First-principles data

compound; case; method; remark; E_vac − E_CBM [eV]
Sc2Se2Te; two-dimensional structure, biaxially strained in plane by +0.75%; PBE; doubtful; 4.9